Computed values

PBE+D3(BJ) gives Hf2Sn2Se3S5 (Cm) an energy of mixing ΔE_mix (reference states: Sn4Se3S5 and Hf4Se3S5, both in space group Cm) of 46.02 meV atom⁻¹.